Ba2IrCuO6 [Fm-3m, No. 225]; GGA-PBEsol; incompressibility 128 GPa
Kr [Fm-3m, No. 225]; r²SCAN+D3(BJ); incompressibility 3 GPa [experimental value: Kr (solid, Fm-3m): bulk modulus = 3.45 GPa (0 K, zero-temperature value)]
ScInS2 [R-3m]; GGA-PBEsol; incompressibility 54 GPa
Co2NiCu [P4mm, No. 99]; EAM (force field); incompressibility 160 GPa
UBi2 [P4/nmm, No. 129]; GGA-PBEsol (remark: not the ground state); incompressibility 72 GPa
ZrNiZnSi2 [I-4m2, No. 119]; GGA-PBEsol; incompressibility 158 GPa
YFeNi4 [F-43m, No. 216]; PET-OMat-S (machine-learned potential); incompressibility 136 GPa
IrCu2Al3 [P-3m1, No. 164]; MACE-MPA-0 (machine-learned potential); incompressibility 168 GPa
Hf2TaZrS8 [P3m1, No. 156]; r²SCAN+rVV10; incompressibility 40 GPa
Sr2Pd2Ag [P4/mbm, No. 127]; PET-OMAD-S (machine-learned potential); incompressibility 54 GPa
Ti5Mn4Co [P4/mmm, No. 123]; PET-OMat-S (machine-learned potential); incompressibility 161 GPa
Ta3VC4 [Pm-3m, No. 221]; PET-MAD-S 1.6 (machine-learned potential); incompressibility 254 GPa
Pb2Nd2ZnW2O12 [R-3, No. 148]; MACE-MPA-0+D3(BJ) (machine-learned potential); incompressibility 120 GPa
HgCd2SSe2 [Cm, No. 8]; PET-OMat-S+D3(BJ) (machine-learned potential); incompressibility 52 GPa
Ga3AlN3Sb [Pm, No. 6]; PET-MAD-S 1.6 (machine-learned potential); incompressibility 67 GPa
TiMo [Pmmn]; EAM (force field); incompressibility 166 GPa